Computed values

- (001) Cu2Y3 surface (space group #65), top layer a half layer of Y, then YCu2: r2SCAN work function φ 3.02 eV
- (100) Co6Zr2B surface (space group #225), top layer a half layer of Co, then 2 Zr: r2SCAN work function φ 3.98 eV
- (100) FeMn2Sr8N8 surface (space group #12), top layer a half layer of Sr, then SrN: r2SCAN work function φ 2.45 eV
- (101) V5SiB2 T2 phase surface, top layer V, then Si: r2SCAN work function φ 3.78 eV
- (100) ZnSe surface (space group #225), top layer ZnSe, then ZnSe: r2SCAN work function φ 5.32 eV; vs lab value: ZnSe (F-43m): work function 4.84 eV
- Sc2Zn5In (space group Amm2), (011) surface, ending in Zn over Zn and Zn: r2SCAN work function φ 4.31 eV
- (100) AlPt5P surface (space group #123), top layer a half layer of Pt2Al, then Pt3P: r2SCAN work function φ 4.98 eV
- (111) Heusler AlZrPd2 surface (space group #225), top layer a half layer of Al, then Pd: r2SCAN work function φ 4.59 eV
- (001) La3Ge3Cl2 surface (space group #12), top layer Ge, then Cl: r²SCAN+rVV10 work function φ 3.65 eV
- (001) Ti5Si4 surface (space group #92), top layer Ti, then Ti and Si: r2SCAN work function φ 3.52 eV
- (001) CoMo3B3 surface (space group #63), top layer a half layer of Co, then MoB: r2SCAN work function φ 4.58 eV
- (001) Au2AgCuMg2Sc2 surface (space group #115), top layer a half layer of AgAu, then ScMg: r2SCAN work function φ 4.05 eV
- (111) Heusler SnTiRu2 surface, top layer a half layer of Ti, then Ru: r2SCAN work function φ 3.42 eV
- (100) C15 Al2Sr surface, top layer a half layer of Al, then Sr: r2SCAN work function φ 2.87 eV
- (110) AgCu4Dy surface (space group #216), top layer a half layer of Cu, then DyCu2Ag: r2SCAN work function φ 4.15 eV
- (01-12) MgB surface (space group #166), top layer Mg, then B: r2SCAN work function φ 3.66 eV
- (110) HgAg2GeTe4 surface (space group #82), top layer Te, then AgHg: r²SCAN+rVV10 work function φ 5.47 eV
- FePt2Cu (space group P4/mmm), (001) surface, ending in 2 Pt over FeCu: r2SCAN work function φ 5.30 eV
- (10-14) AlCuPdSr surface (space group #160), top layer a half layer of Cu, then SrAl: r2SCAN work function φ 3.16 eV
- (110) Al20V2Gd surface (space group #227), top layer 0.5 Al (out of 5 Al), then GdVAl5, 5 Al, 2 Al, VAl, 2 Al, 5 Al, GdVAl5, 5 Al and 2 Al: r2SCAN work function φ 4.20 eV
- (001) Ga7MgLa2 surface (space group #115), top layer a half layer of Ga, then La: r2SCAN work function φ 3.85 eV
- Ni3Al7 (space group Im-3m), (110) surface, ending in Ni over Al: r2SCAN work function φ 4.42 eV
- Ti8PdZn3 (space group P4/mmm), (001) surface, ending in Zn over Ti, Ti, Zn, Ti and Ti: r2SCAN work function φ 3.90 eV
- (001) Rh2Zr6N surface (space group #12), top layer Zr, then Rh: r2SCAN work function φ 2.97 eV
- (100) Co21Mn2B6 surface (space group #225), top layer B, then 4 Co: r2SCAN work function φ 4.57 eV
- (001) InNi2La surface (space group #51), top layer In, then La: r2SCAN work function φ 3.56 eV
- (001) AlCoFe14 surface (space group #65), top layer Fe2CoAl, then 4 Fe: r2SCAN work function φ 4.73 eV
- (100) Sn2Mn3 surface (space group #62), top layer 2 Mn, then MnSn: r2SCAN work function φ 4.05 eV
- (001) Ni2Co surface (space group #71), top layer Ni, then Co: r2SCAN work function φ 4.50 eV
- (110) Sn2CuBa surface (space group #63), top layer Ba, then Sn: r2SCAN work function φ 2.73 eV
- GdRu2Al10 (space group Cmcm), (001) surface, ending in Al over Al and Ru2Al2: r2SCAN work function φ 4.41 eV
- Th3Tl5 (space group Cmcm), (110) surface, ending in half a plane of Tl over Th: r2SCAN work function φ 3.76 eV